DFT results

[HSE06-D3(BJ)//r²SCAN+rVV10] fluorine-terminated bixbyite-type In2O3(111) with a F surface density of 3.4 nm⁻², reaction InCl* + F* + SiCl4(g) → InCl2* + SiFCl3(g) at a top In atom (originally bonded to 3 O and 3 F), in-plane supercell area: 1.78 nm2 (remark: not checked against measurements; a state may be metastable): reaction energy of the ligand's uptake = -0.95 eV
[r²SCAN+rVV10] bare amorphous HfO2, reaction Hf(CH3COO)* + CH3COOH(g) → Hf(CH3COO)2* + H* (on O) at a top Hf atom (originally bonded to 5 O), 1.19 nm² cell (remark: not checked against measurements; a state may be metastable; one patch of a glass that a learned potential made): reaction energy of the ligand's uptake = -1.95 eV
[rev-vdW-DF2//r²SCAN+rVV10] fluorinated α-Al2O3(0001) with 15.3 F/nm², reaction AlCl2* + F* + HCl(g) → AlCl3* + HF(g) at a top Al atom (originally bonded to 3 O and 3 F), in-plane supercell area: 1.37 nm2 (remark: not checked against measurements; a state may be metastable): reaction energy of the ligand's uptake = 1.35 eV
[ωB97M-V//r²SCAN+rVV10] InF3(01-12) facet, reaction InCl2* + F* + SiCl4(g) → InCl3* + SiFCl3(g) at a top In atom (originally bonded to 6 F), in-plane supercell area: 1.17 nm2 (remark: not checked against measurements; a state may be metastable): reaction energy of the ligand's uptake = -0.48 eV
[r²SCAN+rVV10] (01-12) GaF3 at the fivefold site, reaction Ga* + F* + Hacac(g) → Ga(acac)* + HF(g) at a top Ga atom (originally bonded to 5 F), in-plane supercell area: 2.01 nm2 (remark: not checked against measurements): reaction energy of the ligand's uptake = -1.24 eV
[rev-vdW-DF2//r²SCAN+rVV10] β-ZrF4 (100) surface, reaction ZrI3* + F* + HI(g) → ZrI4* + HF(g) at a top Zr atom (originally bonded to 6 F), in-plane supercell area: 1.54 nm2 (remark: not checked against measurements): reaction energy of the ligand's uptake = 0.75 eV
[r²SCAN+rVV10] (110)-oriented rutile SnO2 with a bare surface, reaction Sn(CF3COO)2* + CF3COOH(g) → Sn(CF3COO)3* + H* (on O) at a top Sn atom (originally bonded to 5 O), in-plane supercell area: 1.29 nm2 (remark: not checked against measurements; a state may be metastable; sensitive to the slab's thickness): reaction energy of the ligand's uptake = -1.49 eV
[rev-vdW-DF2//r²SCAN+rVV10] fluorinated (-111)-oriented slab of monoclinic ZrO2 with 18.0 × 10¹⁴ fluorine atoms per cm², reaction Zr(C2H5)* + F* + C2H6(g) → Zr(C2H5)2* + HF(g) at a top Zr atom (originally bonded to already come out onto the surface, 6.4 Å from its site, and has 6 F), after surface restructuring, in a cell of 1.33 nm² (remark: not checked against measurements; includes a rearrangement of the surface; the surface has many rebuilt forms, and lower ones may exist; the surface is metastable, as it has a lower form): reaction energy of the ligand's uptake = 2.36 eV
[RPBE//r²SCAN+rVV10] (11-20)-oriented α-AlF3, reaction Al* + F* + HNMe2(g) → Al(NMe2)* + HF(g) at a top Al atom (originally bonded to 5 F), in-plane supercell area: 1.39 nm2 (remark: not checked against measurements): reaction energy of the ligand's uptake = 1.17 eV
[HSE06-D3(BJ)//r²SCAN+rVV10] amorphous ZrF4, reaction Zr* + F* + CH4(g) → Zr(CH3)* + HF(g) at a top Zr atom (originally bonded to 6 F), 1.39 nm² cell (remark: not checked against measurements; one site of one small amorphous model): reaction energy of the ligand's uptake = 2.30 eV
[HSE06-D3(BJ)//r²SCAN+rVV10] F-terminated wurtzite ZnO(10-10) with 11.9 F/nm², reaction Zn* + F* + C2H6(g) → Zn(C2H5)* + HF(g) at a top Zn atom (originally bonded to 4 F and 1 O), in-plane supercell area: 1.34 nm2 (remark: not checked against measurements; the surface is metastable, as it has a lower form): reaction energy of the ligand's uptake = 1.50 eV
[HSE06-D3(BJ)//r²SCAN+rVV10] clean (010)-oriented β-Ga2O3 slab, reaction Ga(OCH3)2* + CH3OH(g) → Ga(OCH3)3* + H* (on O) at a top Ga atom (originally bonded to 3 O), in-plane supercell area: 1.37 nm2 (remark: not checked against measurements; the surface is metastable, as it has a lower form): reaction energy of the ligand's uptake = -1.29 eV